At the GGA-PBE level, Au₂Th₂BaSi₄ in P6̄m2 shows a density of 8.75 g/cm³, an energy above competing phases of 7 meV/atom, a cohesive energy of 5.03 eV/atom and a states at Fermi level of 0.29 per eV per atom.
According to r²SCAN, NaVN2 in P4/nmm has an energy of formation of -0.91 eV/atom.
At the HSE06 defect energies with mass action level, WS2, doped with 10^20.7 cm⁻³ Ta, grown at 800 °C with anion share 0.7 and 10^−3.5 bar of hydrogen, annealed at 425 °C (remark: hydrogen from H2 or its compound with the anion, whichever gives it the lower chemical potential; an upper limit) shows a log10 of the compensating charge per cm³ of 12.
At the r²SCAN level, the (301) surface plane of LuDyS₃ in Pnma shows a surface energy of 0.80 J/m2.
According to r2SCAN+rVV10, Be(OH)2 in P42/nmc has a density of 2.18 g/cm³, an energy above competing phases of 122 meV/atom and a cohesive energy of 4.59 eV/atom. Measurements on Be(OH)2 (P212121) find a density of 1.909 g/cm³ and a cohesive energy of 517.98 kcal/mol (single crystal, atomization enthalpy at 298.15 K).
According to r²SCAN, VHfP in I4/mmm has a net moment of 0.00 μB/atom.
At the r2SCAN+rVV10 level, the (100) surface plane of rutile GeO₂ in P4₂/mnm (atoms: as cut) shows a semilocal ionisation energy of 8.29 eV and a semilocal electron affinity of 5.72 eV.
According to r²SCAN, the (001) surface plane of Ir₂BaGe₂ in I4/mmm has a surface energy of 0.75 J/m2.
According to HSE, TlSbO₂ in I4̄ has a calculated band gap of 1.98 eV.
According to r²SCAN, Ge: germanium with 1 B, 1 Sn and 2 H added, and 3 Ge removed, in charge state −1, structure 7a9817 has an energy from the start of -0.44 eV.
At the Quantum ESPRESSO (PBE, equivalent core) level, H3CO–Si–Si(NH)–OCH3 dimers at +1.5% strain shows a N 1s shift of -1.21 eV and a Si 2p shift of the right atom of 0.97 eV.
At the B3LYP-D3(BJ) saddle energies with OrbMol vibrations in transition-state theory level, SiMeCl2(NMe2), 400 °C shows a log10 of the selectivity for oxide of -0.91.
At the r2SCAN+rVV10 level, Li2MgZrO4 in P2/c shows a density of 4.03 g/cm³, an energy above competing phases of 45 meV/atom and a cohesive energy of 5.76 eV/atom.
At the r²SCAN level, Y5Pd2Sb in I4/mcm shows an energy of formation of -0.83 eV/atom.
At the r²SCAN level, In₂Ni in R3̄m shows a net moment of 0.00 μB/atom.
At the GGA-PBE level, the (210) surface plane of B2 ZnLa shows a work function of 3.05 eV.